Computed values

BiCsO2 in C2/c | r2SCAN+rVV10 | calculated lowest direct bandgap: 2.65 eV
O27Pt8Y8 in Cm, (11-1) surface | r²SCAN (remark: may be polar) | surface energy γ: 1.7 J/m^2
GeSiC2 in Pmc21, carriers: holes | PBEsol, with HSE06's band energies | μ_h (best axis, full matrix elements): 560 cm²/(V s) | weighted hole mobility μ(m*_DOS/m_e)^(3/2): 260 cm²/(V s) | hole transport relaxation time τ_h: 140 fs | abs(S) at n_h = 10¹⁸ cm⁻³ (same model): 430 uV/K | acoustic-phonon contribution to the hole resistivity, to the nearest 5%: 35 % | m*_DOS,h (HSE06 bands): 0.91 mₑ
Ba4Pb3Ti4Nb4O24 in P-43m | r2SCAN, with independent particles | 248 nm k value of the film: 1.52 | n_film(248 nm): 2.82
CaSn2Te3 in P-3m1 | r2SCAN+rVV10 | calculated band gap: 0.8 eV
FGeI4NbO in C2 | r2SCAN+D4 | mass density: 4.89 g/cm³ | energy relative to the most stable decomposition products: 118 meV per atom | DOS at the Fermi level: 0.04 per eV per atom
Cs6Ba2Pd in P-3m1 | r2SCAN+rVV10 (remark: the magnetic order is undecided) | net magnetization: 0.1 μB per atom
RbAuZn in P-3m1, (01-13) surface | LDA | surface energy γ: 0.5 J/m^2
Sn2TeSe in P21/m, temperature: 900, bands: hse06, carriers: electrons, doping: 19 | strained cells' stresses (r2SCAN+rVV10) | AMSET input longitudinal modulus: 51 GPa
KSbO2 in Pbcm, (100) surface | r2SCAN+rVV10 | ionization potential: 5.4 eV
Al4C5Sc2 in R-3m | r²SCAN | shear modulus: 84 GPa | Young's modulus: 217 GPa
Li2ZnF4 in Fd-3m, temperature: 300 | Boltzmann equation in PET-MAD, on a structure that the potential relaxed and DFT didn't | Tr(κ_L)/3 at room temperature (BTE, ML interatomic potential): 3.08 W/(m·K) | largest eigenvalue of the κ_l tensor at room temperature (MLIP + BTE): 3.08 W/(m·K) | lowest directional lattice thermal conductivity at room temperature from the Boltzmann transport equation with a machine-learning interatomic potential: 3.08 W/(m·K) | κ_L,max/κ_L,min at room temperature (MLIP, BTE): 1.00 | average isotopically pure lattice thermal conductivity at room temperature (BTE, machine-learning potential): 3.10 W/(m·K) | MLIP-BTE average phonon linewidth normalized by frequency at room temperature: 7.00 %
La2Pd11Ga3Th4O10 in Cmce | r²SCAN | bulk modulus K: 145 GPa
NiMn4N5 in I4/mmm | r²SCAN | mass density: 6.40 g/cm³ | crystal binding energy relative to isolated atoms: 4.56 eV atom⁻¹ | DOS at the Fermi level: 0.215 per eV per atom
CaV2O6 (calcium metavanadate) in C2/m | r²SCAN | mass density: 3.57 g/cm³ | energy relative to the most stable decomposition products: 7 meV per atom | crystal binding energy relative to isolated atoms: 5.97 eV atom⁻¹
Cs3Ag2GaS4 in P21/c | r2SCAN+rVV10 | formation energy from the elements: -1.0 eV atom⁻¹